{"formula": "am-InGaZnO4", "case": "In atom (bonded to 6 O at 2.10 to 2.39 Å), defect-free, quenched sample 2", "xc": "r2SCAN with semicore states", "remark": "such values missed their lab check, which had only other elements; a learned potential made the glass", "quadrupole coupling C_Q of ¹¹⁵In [MHz]": -169}